Simulation summary

Compound	System	Method	Remark	Result
amorphous multicomponent oxide with In, Ga and Zn cations in a mole ratio of 1:1:4	Zn atom (bonded to 4 O; 3.70 Å from the defect) at an O vacancy holding one H (charge +1; as H on metal; the missing O was bonded to 1 Ga and 2 Zn; nearest metals Ga at 1.8 Å, Zn at 2.1 Å, Zn at 2.8 Å, Zn at 3.2 Å and Zn at 3.3 Å)	HSE06 on r²SCAN geometries	such values missed their lab check; a learned potential made the glass	⁶⁷Zn NMR quadrupolar coupling parameter C_Q -17.9 MHz
non-crystalline Ga-Zn oxide of metal composition Ga:Zn = 1:5	Zn atom (bonded to 4 O; 3.48 Å from the defect) (the higher in coupling of 2 such) at an O vacancy with one H 2.8 Å away (charge -1; as H on metal; the missing O was bonded to 1 Ga and 2 Zn; the metals nearest to the vacant site are Zn at 1.5 Å, Ga at 1.6 Å, Zn at 1.9 Å, Zn at 3.2 Å and Zn at 3.5 Å)	LAK on r²SCAN geometries	such values missed their lab check; a learned potential made the glass; metals trap two of the electrons, and in HSE06 such forms are almost never as stable as charge +1	⁶⁷Zn NMR quadrupolar coupling parameter C_Q 21.0 MHz
amorphous In-Zn oxide (In:Zn = 1:5)	Zn atom (bonded to 4 O; 3.59 Å from the defect) (the lower in coupling of 2 such) at an O vacancy (charge +2; the missing O was bonded to 1 In and 3 Zn; nearest metals Zn at 2.4 Å, Zn at 2.5 Å, Zn at 2.7 Å, Zn at 3.1 Å and In at 3.1 Å)	DFT (r2SCAN)	such values missed their lab check; a learned potential made the glass; includes a lasting rearrangement of the glass	⁶⁷Zn NMR quadrupolar coupling parameter C_Q 13.3 MHz; electric field gradient asymmetry parameter 0.75
non-crystalline In-Zn oxide of metal composition In:Zn = 2:1	Zn atom (bonded to 4 O and 1 H; to 4 O without the defect; 2.19 Å from the defect) at interstitial H (charge -1; as H on metal; nearest metals In at 1.8 Å, Zn at 2.2 Å, Zn at 2.5 Å, In at 2.7 Å and In at 3.0 Å)	HSE06 on r²SCAN geometries	such values missed their lab check; a learned potential made the glass; usually not the lowest form at this charge; includes a lasting rearrangement of the glass	⁶⁷Zn NMR quadrupolar coupling parameter C_Q -21.1 MHz
amorphous Ga-Zn oxide (Ga:Zn = 1:2)	Zn atom (bonded to 4 O at 1.87 to 2.09 Å) (the lower in coupling of 2 such), defect-free, quenched sample 3	LAK on r²SCAN geometries	such values missed their lab check; a learned potential made the glass; the sign means little, as η is near 1	⁶⁷Zn NMR quadrupolar coupling parameter C_Q 20.9 MHz
non-crystalline In-Zn oxide of metal composition In:Zn = 1:2	Zn atom (bonded to 4 O; to 5 O without the defect; 2.20 Å from the defect) at interstitial H (charge -1; as a hydroxyl; nearest metals Zn at 2.2 Å, Zn at 2.2 Å, Zn at 2.6 Å, In at 2.7 Å and In at 2.9 Å)	LAK on r²SCAN geometries	such values missed their lab check; a learned potential made the glass; it may ionize in a larger cell; metals trap two of the electrons, and in HSE06 such forms are almost never as stable as charge +1; the sign means little, as η is near 1	⁶⁷Zn NMR quadrupolar coupling parameter C_Q 21.0 MHz
non-crystalline In-Zn oxide of metal composition In:Zn = 1:3	Zn atom (bonded to 4 O; to 5 O without the defect; 2.01 Å from the defect) at an O vacancy with one H 2.4 Å away (charge -1; as H on metal; the missing O was bonded to 1 In and 3 Zn; the metals nearest to the vacant site are In at 1.7 Å, Zn at 1.8 Å, Zn at 2.0 Å, Zn at 2.3 Å and In at 3.3 Å)	LAK on r²SCAN geometries	such values missed their lab check; a learned potential made the glass; it may ionize in a larger cell; metals trap two of the electrons, and in HSE06 such forms are almost never as stable as charge +1	⁶⁷Zn NMR quadrupolar coupling parameter C_Q -18.4 MHz
amorphous multicomponent oxide with In, Ga and Zn cations in a mole ratio of 1:2:1	Zn atom (bonded to 4 O; 3.19 Å from the defect) at interstitial H (charge -1; as H on metal; nearest metals Ga at 1.6 Å, Ga at 2.7 Å, Ga at 2.9 Å, Zn at 3.2 Å and Zn at 3.4 Å)	HSE06 on r²SCAN geometries	such values missed their lab check; a learned potential made the glass; usually not the lowest form at this charge	⁶⁷Zn NMR quadrupolar coupling parameter C_Q -23.3 MHz
non-crystalline In-Zn oxide of metal composition In:Zn = 1:1	Zn atom (bonded to 4 O; 2.60 Å from the defect) at an O vacancy with one H 4.2 Å away (charge +1; as H on metal; the missing O was bonded to 3 In and 1 Zn; the metals nearest to the vacant site are In at 2.0 Å, In at 2.3 Å, In at 2.5 Å, Zn at 2.6 Å and Zn at 2.6 Å)	DFT (r2SCAN)	such values missed their lab check; a learned potential made the glass; the sign means little, as η is near 1	⁶⁷Zn NMR quadrupolar coupling parameter C_Q -18.2 MHz; electric field gradient asymmetry parameter 0.97
amorphous multicomponent oxide with In, Ga and Zn cations in a mole ratio of 2:3:1	Zn atom (bonded to 4 O at 1.95 to 1.99 Å), pristine, quenched model 5	r²SCAN with semicore states	such values missed their lab check; a learned potential made the glass	⁶⁷Zn NMR quadrupolar coupling parameter C_Q 21.4 MHz
amorphous multicomponent oxide with In, Ga and Zn cations in a mole ratio of 2:1:2	Zn atom (bonded to 3 O; to 4 O without the defect; 1.68 Å from the defect) at an O vacancy with one H 3.5 Å away (charge -1; as H on metal; the missing O was bonded to 1 In, 1 Ga and 1 Zn; the metals nearest to the vacant site are Zn at 1.7 Å, In at 1.9 Å, In at 2.4 Å, Zn at 3.3 Å and In at 3.4 Å)	LAK on r²SCAN geometries	such values missed their lab check; a learned potential made the glass; it may ionize in a larger cell; metals trap two of the electrons, and in HSE06 such forms are almost never as stable as charge +1	⁶⁷Zn NMR quadrupolar coupling parameter C_Q -20.9 MHz
amorphous multicomponent oxide with In, Ga and Zn cations in a mole ratio of 5:1:6	Zn atom (bonded to 4 O; to 5 O without the defect; 2.70 Å from the defect) at an O vacancy (charge 0; the missing O was bonded to 1 In and 2 Zn; nearest metals In at 1.3 Å, Zn at 1.7 Å, Zn at 2.7 Å, Zn at 2.8 Å and Zn at 3.2 Å)	DFT (r2SCAN)	such values missed their lab check; a learned potential made the glass; includes a lasting rearrangement of the glass; the sign means little, as η is near 1	⁶⁷Zn NMR quadrupolar coupling parameter C_Q -21.2 MHz; electric field gradient asymmetry parameter 0.94
amorphous multicomponent oxide with In, Ga and Zn cations in a mole ratio of 2:1:3	Zn atom (bonded to 4 O and 1 H; to 4 O without the defect; 1.89 Å from the defect) at interstitial H (charge -1; as H on metal; nearest metals Ga at 1.6 Å, Zn at 1.9 Å, Zn at 3.1 Å, In at 3.2 Å and In at 3.3 Å)	DFT (r2SCAN)	such values missed their lab check; a learned potential made the glass; usually not the lowest form at this charge; includes a lasting rearrangement of the glass	⁶⁷Zn NMR quadrupolar coupling parameter C_Q 13.1 MHz; electric field gradient asymmetry parameter 0.33
non-crystalline Ga-Zn oxide of metal composition Ga:Zn = 1:1	Zn atom (bonded to 4 O; 3.82 Å from the defect) at an O vacancy holding one H (charge -1; as H on metal; the missing O was bonded to 2 Ga and 1 Zn; nearest metals Zn at 1.7 Å, Ga at 1.7 Å, Ga at 2.1 Å, Zn at 3.4 Å and Ga at 3.5 Å)	DFT (r2SCAN)	such values missed their lab check; a learned potential made the glass; metals trap two of the electrons	⁶⁷Zn NMR quadrupolar coupling parameter C_Q 26.6 MHz; electric field gradient asymmetry parameter 0.50
amorphous multicomponent oxide with In, Ga and Zn cations in a mole ratio of 1:3:2	Zn atom (bonded to 4 O; 3.16 Å from the defect) at interstitial H (charge +1; as a hydroxyl; nearest metals Ga at 2.3 Å, Zn at 2.4 Å, Zn at 2.5 Å, Zn at 2.7 Å and Ga at 2.9 Å)	HSE06 on r²SCAN geometries	such values missed their lab check; a learned potential made the glass; includes a lasting rearrangement of the glass	⁶⁷Zn NMR quadrupolar coupling parameter C_Q 26.8 MHz
amorphous multicomponent oxide with In, Ga and Zn cations in a mole ratio of 1:4:1	Zn atom (bonded to 4 O at 1.94 to 2.17 Å), pristine, quenched model 4	r²SCAN with semicore states	such values missed their lab check; a learned potential made the glass	⁶⁷Zn NMR quadrupolar coupling parameter C_Q 21.7 MHz
amorphous multicomponent oxide with In, Ga and Zn cations in a mole ratio of 1:1:2	Zn atom (bonded to 3 O and 1 H; to 4 O without the defect; 1.81 Å from the defect) at interstitial H (charge -1; as H on metal; nearest metals Zn at 1.7 Å, Zn at 1.8 Å, Zn at 2.8 Å, Zn at 3.0 Å and In at 3.0 Å)	DFT (r2SCAN)	such values missed their lab check; a learned potential made the glass; usually not the lowest form at this charge	⁶⁷Zn NMR quadrupolar coupling parameter C_Q 17.8 MHz; electric field gradient asymmetry parameter 0.51